Formula & Symmetry & Case & Functional & Remark & Result \\
\hline
LaLuCl₂Br₄ & C2 & - & r²SCAN+D3(BJ) & - & computed VBM–CBM gap 4.3 eV \\
RuCu₂Al₄ & Cmmm & - & MS2 & - & mean density of states in a window of roughly ±0.2 eV centred on E_F 0.278 states/eV per atom \\
SrPdSb₂O₆ & R3 & - & r²SCAN & doubtful: two programs disagree under PBEsol & cell volume per atom 15 Å³/atom \\
Ni₄AuSn & C2/m & - & PBEsol & doubtful: the average over energy may be far from the value at the Fermi level itself, and can even change the other way & mean density of states in a window of roughly ±0.2 eV centred on E_F 0.925 states/eV per atom \\
SrCaOsH6 & F-43m & - & HSE06 & - & computed minimum direct band gap 3.853 eV \\
TiWAlC & P-3m1 & - & LDA & - & formation energy -0.5 eV per atom \\
SrTe₃ & P-42₁m & - & HSE06 & - & computed VBM–CBM gap 1.3 eV \\
Hf₂Pt₂Co₂ZnGa & P-4m2 & P = 4.5 GPa & PBEsol & - & dilatation ΔV/V -2.264 % \\